DFT results

* tetragonal NaAgAl₂S₄ (I4̄, No. 82), +2% (001) biaxial strain: r²SCAN energy relative to the unstrained cell 2.278 meV/atom, mean in-plane stress, positive in tension 0.831 GPa
* orthorhombic MgB₂C₂ (Pnnm, No. 58), shear strain of +1.8% between the [010] and [001] directions: HSE calculated band gap 2.26 eV
* tetragonal CuAl₂AsSe₂ (I4̄m2, No. 119): LDA+U (remark: without LO-TO splitting) highest zone-center phonon 405 cm-1
* CsZnAs (C2/m), at 1 GPa: MS0 volume 31.8 Å³/atom
* BaTeSe2 (P4mm), -1% biaxial strain in the (001) plane: GGA-PBEsol (remark: doubtful: the k-points may have missed a band edge, or a crossing of bands) density of states within about 0.2 eV of the Fermi level 0.016 states/eV per atom
* Ba2RuInO6 (Fm-3m), +1.5% biaxial strain in the (111) plane: SevenNet-0 (machine-learned potential) (remark: not the ground state) lowest optical phonon at the zone centre (negative if imaginary) -61.81 cm⁻¹
* Sn9Si (R3m), +3% biaxial strain in the (0001) plane, other dimensions held: MGGAC calculated band gap 0.00 eV
* cubic NaBaHgAs (F4̄3m, No. 216): r2SCAN+D3(BJ) volume 28.7 Å³/atom